[WC] Fe₃RuSi₄ (Im3̄m, no. 229) (remark: doubtful: it includes the strain energy of another functional's geometry): energy of mixing from FeSi and RuSi in the Pm-3m structure = 57.11 meV/atom